bare TiN(100) versus amorphous Si3N4 with 4.3 NH2 and 4.3 NH per nm², initial uptake of tricarbonyl(trimethylenemethane)ruthenium after the inhibitor butanal (100 Pa; a layer with a one-molecule gap in each cell wherever it stays), precursor at 10 Pa
functional: transition-state theory on optB88-vdW//r2SCAN+rVV10 (no better than guessing on published processes)
remark: r2SCAN+rVV10 missed its lab check on sticking probabilities; first steps on ideal surfaces, not a film's selectivity; one patch of a glass that a learned potential made; the limits are for a further step that takes 1 s or no time; the slab has a lower form; this approach missed its lab check on selectivity; uptake on TiN(100) is rough
lower limit of log10 of the uptake rate on TiN(100) over that on Si3N4 (150 °C): -19.0
lower limit of log10 of the uptake rate on TiN(100) over that on Si3N4 (250 °C): -15.7
lower limit of log10 of the uptake rate on TiN(100) over that on Si3N4 (350 °C): -13.5
upper limit of log10 of the uptake rate on TiN(100) over that on Si3N4 (150 °C): -14.1
upper limit of log10 of the uptake rate on TiN(100) over that on Si3N4 (250 °C): -10.3
upper limit of log10 of the uptake rate on TiN(100) over that on Si3N4 (350 °C): -9.0